formula	space group	system	functional	remark	dipole moment per step-edge period μ_step (positive for a work function decrease) [D]
NiAl	Pm-3m	step along [010] on the Al-terminated (100) surface, single-height step on vicinal (401) with 11.4 Å wide terraces, no reconstruction, PBEsol lowest-energy edge at midpoint chemical potentials, minimum coordination number 8 at Al, Al-deficient by 0.5 atoms per repeat unit with respect to the bulk and terraces	r²SCAN+rVV10 on rescaled PBEsol geometries	such dipoles came out smaller than the few measured ones	-0.161
RuAl	Pm-3m	ledge along [001] on the (110)-oriented surface, one-layer step without reconstruction, taken from a (320) vicinal with 10.5 Å terraces, most stable PBEsol edge at the centre of the chemical potential window, lowest coordination at Al (CN 8), 0.5 more Al per period along the step than bulk and terraces account for	PBEsol	such dipoles came out smaller than the few measured ones	0.218
Ru	P63/mmc	open step edge parallel to [1-100] between (0001) terraces, stepped (1 1 -2 14) face without reconstruction, monolayer steps, 9.4 Å terrace width, two alternating step edges averaged	r²SCAN+rVV10 on rescaled PBEsol geometries	such dipoles came out smaller than the few measured ones	0.404
Rh	Fm-3m	ledge along [010] on the (100)-oriented surface, obtained from the unreconstructed stepped (701) surface with single-layer steps and 13.2 Å terraces	r²SCAN+rVV10 on rescaled PBEsol geometries	run without spin, though a magnetic state lies lower; such dipoles came out smaller than the few measured ones	0.252
Al	Fm-3m	B step (close-packed, with a triangular microfacet) on the (111) surface, unreconstructed, one layer high, from the vicinal (221) surface with terraces 8.2 Å wide	r²SCAN+rVV10 on rescaled PBEsol geometries	rough, as it depends on the slab's thickness; such dipoles came out smaller than the few measured ones	-0.005
TiN	Fm-3m	[11-2]-oriented open step on the nitrogen-terminated (111) face, unreconstructed, one layer high, from the vicinal (153) surface with terraces 4.5 Å wide, second lowest-energy edge termination in PBEsol at midway chemical potentials, whose least coordinated atom is N with 2 neighbours, stoichiometric	RPBE on rescaled PBEsol geometries	such dipoles came out smaller than the few measured ones	0.797
Ta	Im-3m	ledge along [001] on the (110)-oriented surface, obtained from the unreconstructed stepped (750) surface with single-layer steps and 13.9 Å terraces	RPBE on rescaled PBEsol geometries	such dipoles came out smaller than the few measured ones	0.469
Mo	Im-3m	ledge along [1-11] on the (110)-oriented surface, obtained from the unreconstructed stepped (3 2 -1) surface with single-layer steps and 6.4 Å terraces	LDA on rescaled PBEsol geometries	such dipoles came out smaller than the few measured ones	0.172